{"compound": "Zr5C3N2", "space_group": "No. 166", "method": "r2SCAN meta-GGA", "ρλ figure of merit along the worst transport axis [×10⁻¹⁶ Ω m²]": 21.2}
{"compound": "Y5Cu2", "space_group": "No. 15", "method": "r2SCAN meta-GGA", "ρλ figure of merit along the worst transport axis [×10⁻¹⁶ Ω m²]": 57.4}
{"compound": "HfZrNiAs", "space_group": "No. 11", "method": "r2SCAN meta-GGA", "ρλ figure of merit along the worst transport axis [×10⁻¹⁶ Ω m²]": 51.8}
{"compound": "La2Ir4As3P", "space_group": "No. 115", "method": "r2SCAN meta-GGA", "ρλ figure of merit along the worst transport axis [×10⁻¹⁶ Ω m²]": 39.4}
{"compound": "Cu10GaAl6", "space_group": "P-31m", "method": "r2SCAN meta-GGA", "ρλ figure of merit along the worst transport axis [×10⁻¹⁶ Ω m²]": 13.8}
{"compound": "TiTa2Se2S4", "space_group": "No. 156", "method": "r²SCAN+rVV10", "ρλ figure of merit along the worst transport axis [×10⁻¹⁶ Ω m²]": 794, "current spin polarization [%]": 22}
{"compound": "MgAgAu2", "space_group": "Pmmn", "method": "r2SCAN meta-GGA", "ρλ figure of merit along the worst transport axis [×10⁻¹⁶ Ω m²]": 12.7}
{"compound": "Ca5ZnGa2", "space_group": "No. 140", "method": "r2SCAN meta-GGA", "ρλ figure of merit along the worst transport axis [×10⁻¹⁶ Ω m²]": 33.8, "current spin polarization [%]": -6}